Computed values

- InCuGa2O4 in P-6m2, neutral O interstitial, 32-atom cell: optB86b-vdW computed electronic gap between occupied and empty levels 0.000 eV